Computed values

Task: estimate the PBE+D3(BJ) result for a sheet of 3R-WS2 (R3m) (1 layer).
Answer: directionally averaged hole effective mass (harmonic mean) 0.417 m_e

Q: What does DFT (PBE) give for As₆Cs₃In₂K₉ (Pm, no. 6) (remark: doubtful: the gap is so narrow that the bands may be inverted)?
A: The directionally averaged hole effective mass (harmonic mean) is 2.286 m_e.

Task: estimate the DFT (PBEsol) result for AlInO₃ (R3c, no. 161) (remark: doubtful).
Answer: directionally averaged hole effective mass (harmonic mean) 2.712 m_e

Task: estimate the DFT (PBE) result for LaO₃Sc (C2/m, no. 12).
Answer: directionally averaged hole effective mass (harmonic mean) 2.217 m_e

Task: estimate the DFT (LDA) result for Cd₆S₃Se₅Zn₂ (Cm, no. 8).
Answer: directionally averaged hole effective mass (harmonic mean) 0.284 m_e

Task: estimate the rSCAN result for SnPtS4 (C2/m).
Answer: directionally averaged hole effective mass (harmonic mean) 0.595 m_e

Task: estimate the r2SCAN+rVV10 result for GeSe₆Sn₂ (C2/m, no. 12) (remark: doubtful: the gap is so narrow that the bands may be inverted).
Answer: directionally averaged hole effective mass (harmonic mean) 0.664 m_e

Task: estimate the PBE+D3(BJ) result for Sb4S3Te3 (Cm).
Answer: directionally averaged hole effective mass (harmonic mean) 0.257 m_e

Task: estimate the PBE+D3(BJ) result for Mo₃S₅Se (Cm, no. 8).
Answer: directionally averaged hole effective mass (harmonic mean) 0.722 m_e

Q: What does DFT (PBEsol) give for In4Te3S3 (P1) (remark: doubtful)?
A: The directionally averaged hole effective mass (harmonic mean) is 0.294 m_e.

Q: What does DFT (PBEsol) give for NaSbSeTe (R3m, no. 160) (remark: doubtful)?
A: The directionally averaged hole effective mass (harmonic mean) is 0.458 m_e.

Q: What does DFT (LDA) give for a sheet of WMoS2Se2 (Cm) (3 layers)?
A: The directionally averaged hole effective mass (harmonic mean) is 0.918 m_e.

Task: estimate the DFT (r2SCAN) result for Li4ZrPbO6 (C2) (remark: doubtful).
Answer: directionally averaged hole effective mass (harmonic mean) 3.010 m_e

Task: estimate the DFT (r2SCAN) result for Si₅Sn (P2₁/m, no. 11).
Answer: directionally averaged hole effective mass (harmonic mean) 0.242 m_e and Γ-point frequency of the computational cell's topmost phonon branch 504.9 cm^-1

Task: estimate the DFT (PBE) result for BaSrZr2O6 (Cmmm).
Answer: directionally averaged hole effective mass (harmonic mean) 1.285 m_e

Task: estimate the DFT (PBE) result for Br₂Cd₂InS₄Sb (Cm, no. 8).
Answer: directionally averaged hole effective mass (harmonic mean) 0.776 m_e